According to ωB97X-D3(BJ), gaseous MoOCl3⁺ (singlet, cation of: trichlorooxomolybdenum) has a Mo–O interatomic distance of 1.622 Å, a centre-to-ligand Mo–Cl distance of 2.160 Å, a chlorine–molybdenum–chlorine angle of 111 deg and a Cl-Mo-O bond angle of 108 deg.
At the ωB97X-D3(BJ) level, gaseous MoO2(NMe2)2⁻ (doublet, anion of: bis(dimethylamido)dioxomolybdenum) shows a centre-to-ligand Mo–O distance of 1.728 Å, a centre-to-ligand Mo–N distance of 2.015 Å, a nitrogen–molybdenum–nitrogen angle of 94 deg, a smallest N–Mo–O bond angle of 110 deg, a largest N–Mo–O bond angle of 111 deg and an oxygen–molybdenum–oxygen angle of 118 deg.
According to ωB97X-D3(BJ), gaseous Mo(O)Et (name: ethyloxomolybdenum) has a Mo–O interatomic distance of 1.674 Å, a centre-to-ligand Mo–C distance of 2.112 Å and a C-Mo-O bond angle of 127 deg.
At the ωB97X-D3(BJ) level, gaseous MoOCl3⁻ (triplet, anion of: trichlorooxomolybdenum) shows a Mo–O interatomic distance of 1.667 Å, a centre-to-ligand Mo–Cl distance of 2.357 Å, a chlorine–molybdenum–chlorine angle of 103 deg and a Cl-Mo-O bond angle of 115 deg.
At the PBE0-D3(BJ) level, gaseous MoO2HI shows a R(Mo-O), central atom-ligand of 1.662 Å, a R(Mo-H), central atom-ligand of 1.707 Å, a R(Mo-I), central atom-ligand of 2.597 Å, an IAO partial charge of the central Mo atom of 1.41 e and a q_Bader(Mo), central atom of 2.24 e.
At the PBE0-D3(BJ) level, gaseous MoO2Cl2(NH2Me) shows a R(Mo-O), central atom-ligand of 1.673 Å, a shortest centre–ligand Mo–Cl bond length of 2.280 Å, an upper end of the range of central Mo to ligand Cl distances of 2.345 Å, a R(Mo-N), central atom-ligand of 2.285 Å, an IAO partial charge of the central Mo atom of 1.59 e and a q_Bader(Mo), central atom of 2.53 e.
At the ωB97X-D3(BJ) level, the gas-phase protolysis MoH2Cp2 + HCOOH → MoH(HCOO)Cp2 + H2 shows a Mo–O internuclear separation for the new bond in the first-listed product of 2.12 Å, a Mo–O Mayer bond order in the first product (new bond) of 0.61, a q_Mo (Hirshfeld, product 1) of 0.49 e, a new H-H bond length (product 2) of 0.76 Å and a Mayer bond order of the newly formed hydrogen–hydrogen bond in the second product of 1.00.
At the ωB97X-D3(BJ) level, gaseous MoO(Me-amd)2⁻ (doublet, anion of: bis(N,N'-dimethylacetamidinato)oxomolybdenum) (remark: the ion is at best metastable) shows a Mo–O interatomic distance of 1.688 Å, a shortest center-to-ligand Mo-N distance of 2.053 Å, a maximum centre-to-ligand Mo–N distance of 2.146 Å, a smallest angle between two Mo–N bonds at the same Mo atom of 62 deg, a maximum N–Mo–N valence angle of 129 deg and a smallest N–Mo–O bond angle of 112 deg.
At the ωB97X-V level, the transition state of the gas-phase silylation MoO2(acac)2 + SiH4 → MoO2(SiH3)(acac) + Hacac (singlet path; Hacac: acetylacetone (enol), acac: acetylacetonate) shows a breaking Mo–O bond length of 2.13 Å, a Mo-O Mayer bond order (breaking bond) of 0.41, a breaking H–Si bond length of 1.76 Å, a H-Si Mayer bond order (breaking bond) of 0.35, a bond-forming Mo···Si distance of 2.85 Å and a Mayer's bond order for the nascent molybdenum-silicon bond of 0.58.
According to ωB97X-D3(BJ), the gas-phase reaction MoCl5 + Si(OCH3)(OSiH3)3 → Mo(CH3O)Cl4 + SiCl(OSiH3)3 (second reactant: a molecular model of a methoxy group; surface modeled: silica) has a Mo–O internuclear separation for the new bond in the first-listed product of 1.76 Å, a Mo–O Mayer bond order in the first product (new bond) of 1.16, a q_Mo (Hirshfeld, product 1) of 0.72 e, a distance between the newly bonded Si and Cl atoms in the second product of 2.06 Å, a BO_Mayer(Si–Cl) of the new bond in product 2 of 1.12 and a Hirshfeld (stockholder) charge on the reaction-centre Si of the second product of 0.57 e.
At the B3LYP-D4/C-PCM level, the first saddle point on the reaction path for Mo–O bond rupture by H2SO4 in water-solvated MoO2(OH)-OMoO2OH (cluster model for MoO3) (3 further explicit waters, etchant at 1 mol/L, its parts already together, a path on which the metal first binds the new group; at this point: Mo-O forms) shows an interatomic distance r(Mo-O) for the bond to the departing group of 1.870 Å, an abs(ν_imag) of 66 cm⁻¹, a d(Mo–O) of the forming bond of 3.042 Å and a ∠(forming bond, bond to LG) of 79 deg.
According to ωB97X-D3(BJ), gaseous Mo(OH)⁻ (quintet, anion of: hydroxomolybdenum) has a Mo–O interatomic distance of 1.972 Å.
At the ωB97X-D3(BJ) level, the gas-phase reaction MoO2Br2 + Si(OH)(OSiH3)3 → MoO2(OH)Br + SiBr(OSiH3)3 (second reactant: a molecular model of a lone silanol; surface modeled: silica) shows a Mo–O internuclear separation for the new bond in the first-listed product of 1.86 Å, a Mo–O Mayer bond order in the first product (new bond) of 0.97, a q_Mo (Hirshfeld, product 1) of 0.93 e, a distance between the newly bonded Si and Br atoms in the second product of 2.22 Å, a BO_Mayer(Si–Br) of the new bond in product 2 of 1.08 and a Hirshfeld (stockholder) charge on the reaction-centre Si of the second product of 0.55 e.
At the ωB97X-D3(BJ) level, gaseous MoO2(NH2)2⁻ (doublet, anion of: diamidodioxomolybdenum) shows a centre-to-ligand Mo–O distance of 1.723 Å, a centre-to-ligand Mo–N distance of 2.029 Å, a nitrogen–molybdenum–nitrogen angle of 86 deg, a smallest N–Mo–O bond angle of 112 deg, a largest N–Mo–O bond angle of 114 deg and an oxygen–molybdenum–oxygen angle of 116 deg.
At the ωB97X-D3(BJ) level, gaseous MoO2(NEt2) (name: (diethylamido)dioxomolybdenum) shows a centre-to-ligand Mo–O distance of 1.689 Å, a Mo–N interatomic distance of 1.924 Å, a smallest N–Mo–O bond angle of 117 deg, a largest N–Mo–O bond angle of 122 deg and an oxygen–molybdenum–oxygen angle of 117 deg.
At the ωB97X-D3(BJ) level, gaseous MoO2(Me-amd) (name: (N,N'-dimethylacetamidinato)dioxomolybdenum) shows a centre-to-ligand Mo–O distance of 1.693 Å, a centre-to-ligand Mo–N distance of 2.092 Å, a nitrogen–molybdenum–nitrogen angle of 63 deg, a smallest N–Mo–O bond angle of 115 deg, a largest N–Mo–O bond angle of 118 deg and an oxygen–molybdenum–oxygen angle of 117 deg.